HSE06 on r2SCAN geometries gives a Zn atom (bonded to 4 O at 1.96 to 2.01 Å) in amorphous InGaZnO4 of low density (5.24 g/cm³) (defect-free, quenched sample 7) (remark: such values missed their lab check; a learned potential made the glass; the sign means little, as η is near 1) an electric quadrupole interaction constant C_Q(⁶⁷Zn) of -15.9 MHz.